HSE06 gives Ruddlesden-Popper Ba2ZrO4 (-4.5% biaxial strain in (001), no Poisson relaxation) a lowest optical phonon at the zone centre (negative if imaginary) of 102.9 cm⁻¹.
PET-OMat-S (machine-learned potential) gives ordered Ge0.75Si0.25 in P-4m2 (under 2 GPa) a volume of 22 Å³ per atom.
AM05 gives ordered Hg0.25Zn0.75S in Cm a volume of 21 Å³ per atom.
rVV10 gives HfMoS4 in Pm (remark: without LO-TO splitting) a highest zone-center phonon frequency of 374 cm⁻¹.
TM predicts that BaSn2S3 in P-3m1 has a formation energy of -1.0 eV per atom.
SevenNet-0 (machine-learned potential) gives KLiSO4 in F-43m (remark: without LO-TO splitting) a highest zone-center phonon frequency of 1081 cm⁻¹.
PBEsol predicts that In2Ga5N4As3 in Cm (remark: without LO-TO splitting) has a highest zone-center phonon frequency of 600 cm⁻¹.
r2SCAN predicts that Sr2Ni2OSe2F2 in I4/mmm (under 12 GPa) has a lowest optical phonon at the zone centre (negative if imaginary) of 98.39 cm⁻¹.
r2SCAN predicts that NbCu2Zn3 in P4/mmm has a formation energy of -0.1 eV per atom.
PET-OMat-S+D3(BJ) (machine-learned potential) gives Cd5S2Se3 in R3m a formation energy of -0.6 eV per atom.
PBEsol+DMFT gives Mo2Si3C5 in R3m (+2% biaxial strain in (0001), no Poisson relaxation) a largest lasting moment of a d shell in the paramagnet of 0.251 μB, a largest instantaneous moment of a d shell of 1.751 μB and a mass enhancement of the quasiparticles of 1.201.
HSE06 predicts that Hf2Nb2CN2 in Imm2 has a formation energy of -1.1 eV per atom.